DFT results

compound; space group; system; functional; remark; result
monoclinic TiAl2PbO6; C2/c; neutral H interstitial defect, 40-atom supercell, referenced to the pure elements; HSE06; -; formation energy 1.35 eV
monoclinic FeNbScSi2; C2/m; -; r2SCAN+rVV10; -; density of states within about 0.4 eV of the Fermi level 0.703 states/eV per atom
orthorhombic Sc4CSeS2; Cmmm; -; WC; -; density of states within about 0.4 eV of the Fermi level 0.340 states/eV per atom
tetragonal Ga3ZnIr4Ca2; P-4m2; neutral Zn-on-Ca antisite defect, 30-atom supercell, referenced to the pure elements; HSE06; doubtful: it includes the strain energy of another functional's geometry; formation energy 2.35 eV
Zr2Ge3SiN8; Imm2; neutral Zr vacancy, 28-atom cell, from the pure elements; r2SCAN; -; formation energy 10.74 eV
rhombohedral NiCu3RhTa; R3m; -; MACE-MPA-0 (machine-learned potential); -; formation energy -0.16 eV per atom
monoclinic vanadyl difluoride; Cc; substitutional Cr on the vanadium site, 1-in-8 replacement; HSE06; doubtful: the cell isn't fully relaxed; "calculated widest gap near the Fermi level 2.304 eV; calculated gap between filled and empty levels 2.304 eV; net spin moment of the cell 9 μB; largest spin moment on one atom 2.503 μB"
tetragonal CuIrCa2N; P4/mmm; neutral B interstitial defect, 30-atom supercell, referenced to the pure elements; PBEsol; -; formation energy 0.47 eV